DFT results

NbOBrI, sheet, +1.5% biaxial strain in its plane by PBE0@PBE => ionization potential 6.2 eV
MoSeTe, two-dimensional (2D) nanosheet by PBEsol (remark: doubtful) => ionization potential 4.3 eV